r2SCAN+rVV10 predicts that rhodium (111) surface, bare before adsorption, with 12.1 × 10¹⁴ S atoms/cm² adsorbed (0.75 nm² cell) (remark: a rebuilt layer, which a real surface needn't reach; from a provisional projection; r2SCAN+rVV10's magnetism here may be an artefact) has a mean ICOHP of the intact back bonds to Rh before the modification (surface Rh bonded to 1 S of the added atoms) of -1.23 eV and a mean ICOHP of the intact back bonds to Rh after the modification (surface Rh bonded to 1 S of the added atoms) of -1.11 eV.